Formula	Space group	Case	Method	Remark	Result
a-InGaZnO₄ at a low density of 4.75 g/cm³	-	O atom (bonded to 3 Ga; 2.81 Å from the defect) at an O vacancy (charge 0; the missing O was bonded to 1 Ga and 2 Zn; nearest metals Ga at 1.5 Å, Zn at 1.7 Å, Zn at 2.8 Å, In at 3.1 Å and Ga at 3.6 Å)	r²SCAN	not checked against measurements; a learned potential made the glass; with the core hole its sign may differ	initial-state O 1s binding energy relative to the average for oxygen in the defect-free film 0.13 eV; defect-induced initial-state shift in the O 1s binding energy of the same atom -0.20 eV
Mn at the (10-12)[1-210] symmetric tilt grain boundary in hcp Ru	-	substituting for Ru 2.9 Å from the boundary plane, one solute atom per 0.69 nm²	r²SCAN	this method missed its lab check	solute segregation energy, referenced to a substitutional site in bulk Ru (negative values favour segregation) -0.10 eV
PH₃⁺ + Ru(CO)₄ + 2e⁻ fragmentation channel of gas-phase Ru(CO)₄(PH₃) under electron impact	-	-	B2GP-PLYP-D3(BJ)//ωB97X-D3(BJ)	not checked against measurements	thermochemical threshold E_th(0 K) 11.08 eV
monoclinic (P21/c) HfO2 with Gd on 12.5% of the cation sites, Si on 6.25% of the cation sites and compensating vacancies on 3.12% of the O sites	-	stress-free, one quasi-random Hf26Gd4Si2O62 cell	HSE	not checked against measurements	pseudocubic short-axis length 5.188 Å; intermediate pseudocubic lattice constant 5.236 Å; longest cell edge in the pseudocubic setting 5.365 Å
gas-phase ion-pair formation e⁻ + NiCl2(py) → NiCl(py)⁺ + Cl⁻ + e⁻	-	py: pyridine	ωB97M-V//ωB97X-D3(BJ)	not checked against measurements	thermochemical threshold E_th(0 K) 7.12 eV
(0001) surface of β-Si₃N₄ with NH₂ and NH coverages of 6.0 and 6.0 nm⁻²	-	surface N atom (bonded to 2 H, and to Si of the adsorbate; accepting an H bond from N, donating an H bond to N; 1.0 Å above the adsorbate-free surface's top heavy atom) beside reacted SiF2 (turned into F2H2NSi (with NH2 from the slab, on Si)), at a coverage of 0.67/nm²	HSE06 ΔSCF on r²SCAN+rVV10 geometries	its lab check passed, but had no case like this; other products may be lower	E_B(N 1s) (adsorbate-free surface E_vac = 0, calibrated to one experimental line) 402.63 eV; N 1s BE shift from the substrate signal 2.20 eV
amorphous multicomponent oxide with In, Ga and Zn cations in a mole ratio of 1:1:4	-	O atom (bonded to 1 In and 2 Zn at 1.90 to 2.10 Å), sample 1, generated by quenching, no defect introduced	r²SCAN with semicore states	such values missed their lab check; a learned potential made the glass	NQCC C_Q for ¹⁷O 3.58 MHz
the reaction TaCp(CO)4(g) + 4 SiH2I2(g) → TaSi2(s) + 2 SiI4(g) + 5/2 C2H4(g) + 4 CO(g) + 3/2 H2(g)	-	-	ωB97M-V with measured sublimation enthalpies and rev-vdW-DF2's formation energy of the solid	this method missed its lab check	ΔH(298 K) of reaction 0.38 eV
amorphous SiO₂ surface bearing 4.1 OH groups per nm²	-	reaction MoF6 → MoF5* + F* at a full inhibitor layer of bis(dimethylamino)dimethylsilane (bound by SiMe2(NMe2)2 + H* → SiC4H12N* + C2H7N; 2.1 per nm²), cell footprint 1.45 nm²	rev-vdW-DF2//r²SCAN+rVV10	not checked against measurements; a product has no bond to the surface, and might desorb; one patch of a glass that a learned potential made; the slab has a lower form	ΔE, separated reactants → adsorbed products -0.65 eV
InAs	-	Kᵢ	r²SCAN+rVV10 with HSE06 band edges + a hydrogenic model with r²SCAN's band mass	a lower state may be missing; spin-orbit coupling matters here, and is left out; this method missed its lab check	transition level ε(+/0) measured from the VBM 0.42 eV; transition level ε(+/0) measured down from the CBM 0.00 eV
polar orthorhombic (Pca21) HfO2 with uncompensated vacancies on 3.12% of the O sites	-	(111) film at 0% biaxial strain, Hf32O62 cell	r²SCAN+rVV10	not checked against measurements	a lattice parameter 5.229 Å; b lattice parameter 5.015 Å; lattice constant c 5.024 Å
amorphous In-Ga-O with In:Ga = 3:1	-	O atom (bonded to 2 In and 2 Ga; to 1 In and 2 Ga without the defect; 3.97 Å from the defect) at an O vacancy holding one H (charge -1; as H on metal; the missing O was bonded to 2 In and 1 Ga; nearest metals In at 2.0 Å, In at 2.0 Å, In at 3.4 Å, In at 3.4 Å and In at 3.5 Å)	r²SCAN	not checked against measurements; a learned potential made the glass; metals trap two of the electrons, and in HSE06 such forms are almost never as stable as charge +1; without the cell's charged background, about 0.2 eV higher per unit of positive charge; with the core hole its sign may differ	initial-state O 1s binding energy relative to the average for oxygen in the defect-free film -0.10 eV; defect-induced initial-state shift in the O 1s binding energy of the same atom -0.31 eV
amorphous multicomponent oxide with In, Ga and Zn cations in a mole ratio of 2:2:1	-	O atom (bonded to 3 In at 2.08 to 2.14 Å), sample 5, generated by quenching, no defect introduced	HSE06 on r²SCAN geometries	such values missed their lab check; a learned potential made the glass	NQCC C_Q for ¹⁷O 6.45 MHz
ZrO2	Pca21	interstitial N	DD-RSH-CAM	a lower state may be missing; a further charge may be stable; this method missed its lab check	maximum stable charge state 3 e; lowest stable charge state -3 e
gas-phase dissociative electron attachment e⁻ + TeMe(SMe) → Te(SMe)⁻ + CH3	-	-	r²SCAN-D4//ωB97X-D3(BJ)	not checked against measurements	thermochemical threshold E_th(0 K) 0.08 eV
4H-SiC	P6₃mc, hexagonal	Na_Si, 4H, Si(k) site, q = -3, defect concentration 1×10²⁰ cm⁻³, free-carrier scattering neglected, directionally averaged	PBEsol (partly with r²SCAN force constants) + T-matrix and Boltzmann transport	the same calculation in r2SCAN missed its lab check on dopants that give free carriers; the defect's scattering is probably a little low; from a small supercell, whose images affect the defect strongly	relative decrease in lattice thermal conductivity κ_L at 300 K 50 %; increase in thermal resistivity at 300 K 2.4 m K/kW